DFT results

LAK gives trigonal TiAl₄C₄ (P3̄m1) (remark: doubtful: it includes the strain energy of another functional's geometry) an enthalpy of formation of -0.33 eV/atom.